Q: What does RPBE ΔSCF on r²SCAN+rVV10 geometries give for a surface Al atom (bonded to 6 Al, and to F of the adsorbate; 0.4 Å above the adsorbate-free surface's top heavy atom; one of 2 alike) beside reacted XeF2 (split into Xe (with no bond to the surface) and 2 × F (on Al)) on clean Al(111) surface (areal coverage of 0.91 per square nanometer) (remark: its lab check passed, but had no case like this; other products may be lower)?
A: The Al 2p3/2 core-level binding energy relative to EF (calibrated against one experimental peak) is 72.96 eV and the binding energy offset of the aluminum 2p3/2 photoemission peak from the substrate's own peak is 0.32 eV.